With HSE06 ΔSCF on r²SCAN+rVV10 geometries, we obtain for a C atom (bonded to 3 H and Al; one of 2 alike) of intact adsorbed AlMe2Cl on pristine GaN (101̄0) facet (surface coverage 1.01 nm⁻²) (remark: not checked against measurements; at best metastable, as a reacted form is lower) a C 1s binding energy shift relative to C bonded to 3 H and Al in gas-phase AlMe2Cl of -2.10 eV.
Calculations on a C atom (in a molecule with no bond to the surface; bonded to 3 H and N; one of 4 alike) of intact adsorbed Hf(NEtMe)4 on hydroxylated α-Al2O3(0001), with 15.3 bridging OH per nm² (coverage 0.73 per nm²) with r²SCAN ΔSCF on r²SCAN+rVV10 geometries (remark: not checked against measurements) yield a core-level C 1s binding-energy shift relative to C bonded to 3 H and N in gaseous Hf(NEtMe)4, a mean over 4 such atoms of -0.80 eV, an initial-state term of the C 1s BE shift, ref. C bonded to 3 H and N in gaseous Hf(NEtMe)4 (average of 4 such atoms) of 0.00 eV and a final-state effect on the carbon 1s binding-energy shift relative to carbon bonded to 3 H and N in gas-phase Hf(NEtMe)4, averaged over 4 such sites of -0.80 eV.
Calculations on a C atom (in a molecule with no bond to the surface; bonded to 2 H, C and Si) of intact adsorbed Si(nPr)(OMe)3 on (101) surface of α-cristobalite SiO₂ bearing 2.4 trimethylsiloxy and 2.4 OH groups per square nanometer (surface coverage 0.61 nm⁻²) with PBEsol ΔSCF on r²SCAN+rVV10 geometries (remark: not checked against measurements; one of several forms of this termination) yield a core-level C 1s binding-energy shift (relative to C bonded to 2 H, C and Si in gaseous Si(nPr)(OMe)3) of -0.36 eV.
Calculations on a C atom (bonded to H and 2 C, and to Al of the surface; one of 2 alike) of adsorbed RuCp2 (with a ligand detached from its metal) on bare AlN(10-10) (coverage 1.08 per nm²) with PBEsol ΔSCF on r²SCAN+rVV10 geometries (remark: not checked against measurements; partly dissociated, with a bond stretched by over 18%) yield a core-level C 1s binding-energy shift (relative to C bonded to H, 2 C and Ru in gaseous RuCp2) of -0.69 eV.
With PBEsol ΔSCF on r²SCAN+rVV10 geometries, we obtain for a C atom (bonded to 3 H and N; C-N 1.47 Å; one of 9 alike) of intact adsorbed Ta(NMe2)5 on pristine (1̄11) facet of m-ZrO₂ (surface coverage 0.75 nm⁻²) (remark: not checked against measurements; partly dissociated, with a bond stretched by over 18%) a C 1s core-level shift referenced to C with 3 H neighbours and one N neighbour in Ta(NMe2)5 vapour of -0.38 eV.
With PBEsol ΔSCF on r²SCAN+rVV10 geometries, we obtain for a C atom (in C2H5; bonded to 2 H and C, and to 2 Cu of the surface) of the adsorbed product of the step ZnEt2 → ZnEt* + Et* on bare (100)-oriented copper surface (surface coverage 0.99 nm⁻²) (remark: not checked against measurements; the product may have lower forms) a ΔBE (C 1s, adsorbate-free surface WF added) vs. C bonded to 3 H and C in DEZn gas of -2.17 eV.
Calculations on a C atom (in C12H15HfO; bonded to H, 2 C and Hf; one of 8 alike) of the adsorbed product of the step O-Hf(MeCp)2(OMe)* + H2O → O-Hf(MeCp)2(OH)* + MeOH (earlier: Hf(MeCp)2Me(OMe) binds at O-H and loses Me as CH4) on hydroxylated m-HfO₂(1̄11) slab with 2.3 singly coordinated and 2.3 bridge-bonded OH groups per nm² of surface (surface coverage 0.76 nm⁻²) with r²SCAN ΔSCF on r²SCAN+rVV10 geometries (remark: not checked against measurements; the product may have lower forms) yield a core-level C 1s binding-energy shift (relative to C bonded to H, 2 C and Hf in gaseous Hf(MeCp)2Me(OMe), a mean over 4 such atoms) of -0.05 eV, an initial-state part of the C 1s shift (relative to C bonded to H, 2 C and Hf in gaseous Hf(MeCp)2Me(OMe), a mean over 4 such atoms) of 0.82 eV and a final-state (screening) part of the C 1s shift (relative to C bonded to H, 2 C and Hf in gaseous Hf(MeCp)2Me(OMe), a mean over 4 such atoms) of -0.87 eV.
Calculations on a C atom (bonded to 3 H and C; one of 2 alike) of intact adsorbed HNEt2 on bare (110)-oriented molybdenum surface (surface coverage 0.89 nm⁻²) with r²SCAN ΔSCF on r²SCAN+rVV10 geometries (remark: not checked against measurements) yield a core-level C 1s binding-energy shift (relative to C bonded to 3 H and C in gaseous HNEt2, after adding the adsorbate-free surface's work function) of -0.85 eV, an initial-state part of the C 1s shift (relative to C bonded to 3 H and C in gaseous HNEt2, after adding the adsorbate-free surface's work function) of 1.50 eV and a final-state (screening) part of the C 1s shift (relative to C bonded to 3 H and C in gaseous HNEt2, after adding the adsorbate-free surface's work function) of -2.35 eV.
With r²SCAN ΔSCF on r²SCAN+rVV10 geometries, we obtain for a C atom (in C2H4; bonded to 2 H and C, and to Si of the surface; one of 2 alike) of reacted C2H4 (inserted into a surface Si-Si bond) on F-terminated Si(100)-(2×1) (one F per dimer atom) (surface coverage 0.85 nm⁻²) (remark: not checked against measurements; other products may be lower) a ΔE_B(C 1s) relative to C coordinated by 2 H and one C in C₂H₄ gas of -0.41 eV, an initial-state contribution to the C 1s core-level shift relative to C bonded to 2 H and C in gas-phase C₂H₄ of 1.91 eV and a C 1s BE shift due to final-state effects (ref. C bound to 2 H and C in C₂H₄ vapour) of -2.32 eV.
With PBEsol ΔSCF on r²SCAN+rVV10 geometries, we obtain for a C atom (bonded to 3 H and C; C-C 1.53 Å; one of 2 alike) of intact adsorbed AlEt3 on β-Si₃N₄(0001) surface with 6.0 OH and 6.0 NH groups per nm² (surface coverage 0.67 nm⁻²) (remark: not checked against measurements; the surface is metastable, as it has a lower form) a C 1s binding energy shift relative to C bonded to 3 H and C in gas-phase AlEt3 of -0.63 eV.
With RPBE ΔSCF on r²SCAN+rVV10 geometries, we obtain for a C atom (bonded to 3 C and Ru) of intact adsorbed (2,4-dimethylpentadienyl)(ethylcyclopentadienyl)ruthenium on bare (110)-oriented tungsten surface (surface coverage 0.88 nm⁻²) (remark: not checked against measurements; partly dissociated, with a bond stretched by over 18%; a charge-transfer final state, so the main line may lie higher) a core-level C 1s binding-energy shift (relative to C bonded to 3 C and Ru in gaseous Ru(EtCp)(dmpd), 1.42, 1.43, 1.50 and 2.23 Å from its heavy neighbours, after adding the adsorbate-free surface's work function) of -0.59 eV.
With PBEsol ΔSCF on r²SCAN+rVV10 geometries, we obtain for a C atom (in C5H7O2; bonded to O and 2 C; one of 2 alike) of reacted acetylacetone (enol) (split into C5H7O2 (on Y) and H (on O)) on Y₂O₃(111) (bixbyite, clean surface) (surface coverage 0.52 nm⁻²) (remark: not checked against measurements; other products may be lower; less sure, as electrons probably drifted into a level that the hole pulls down) a C 1s binding energy shift referenced to the C bonded to O and 2 C in gas-phase Hacac, C-O bond length 1.25 Å, C-C bond lengths 1.43 to 1.50 Å of -0.94 eV.
Calculations on a C atom (bonded to 2 H and C, and to Zn of the surface) of intact adsorbed C2H4 on hydroxyl-covered wurtzite-type ZnO(0001) bearing 5.6 bridge-bonded OH groups per square nanometer (surface coverage 0.92 nm⁻²) with HSE06 ΔSCF on r²SCAN+rVV10 geometries (remark: not checked against measurements; the slab has an unscreened polarization field; a bond of the surface opens) yield a ΔE_B(C 1s) relative to C coordinated by 2 H and one C in C₂H₄ gas of -4.35 eV.
With PBEsol ΔSCF on HSE06 geometries, we obtain for a C atom (bonded to 3 Si at 1.77 to 1.79 Å; 2.1 Å from the defect's centre; 2.0 Å into the 4H-SiC from the interface) at a Si vacancy (charge -2; spin moment 2 μB; 3.8 Å into the 4H-SiC from the interface) in a stack of SiO₂/4H-SiC(112̄0) interface (remark: atoms' shifts narrowly missed their lab check; one small model of the interface; the mean of any spin-split line) a C 1s chemical shift relative to the same atom in the absence of the defect of -2.49 eV.
Calculations on a C atom (in C3H8O2Ti; bonded to H, O and 2 C) of the adsorbed product of the step (O)2Ti(OiPr)2* + H2O → (O)2Ti(OH)(OiPr)* + iPrOH (earlier: Ti(OiPr)4 binds at O-H and loses OiPr as iPrOH, then the grafted group loses OiPr as iPrOH to another O-H) on hydroxylated anatase TiO₂(001) surface (4.7 terminal OH/nm²) (surface coverage 0.78 nm⁻²) with r²SCAN ΔSCF on r²SCAN+rVV10 geometries (remark: not checked against measurements; the real surface's full reconstruction is left out; the product may have lower forms) yield a core-level C 1s binding-energy shift (relative to C bonded to H, O and 2 C in gaseous Ti(OiPr)4) of -0.16 eV, an initial-state part of the C 1s shift (relative to C bonded to H, O and 2 C in gaseous Ti(OiPr)4) of 0.70 eV and a final-state (screening) part of the C 1s shift (relative to C bonded to H, O and 2 C in gaseous Ti(OiPr)4) of -0.86 eV.
Calculations on a C atom (bonded to 3 H and C) of intact adsorbed (1,3-cyclohexadiene)(methylcyclopentadienyl)iridium on Ir(111)-(2×2)-O (θ = 1/4, fcc sites) (surface coverage 0.98 nm⁻²) with PBEsol ΔSCF on r²SCAN+rVV10 geometries (remark: not checked against measurements; partly dissociated, with a bond stretched by over 18%; a bond of the surface opens) yield a core-level C 1s binding-energy shift (relative to C bonded to 3 H and C in gaseous Ir(MeCp)(chd), after adding the adsorbate-free surface's work function) of -0.55 eV.